Simulation summary

compound, space group, case, theory, remark, heat of formation [eV/atom]
Mn2Ga2Se5, -, ultrathin sheet, BEEF-vdW, not the ground state; doubtful: it includes the strain energy of another functional's geometry, -0.51
MnP-type PdGe, Pnma, -, LDA, doubtful: it includes the strain energy of another functional's geometry, -0.51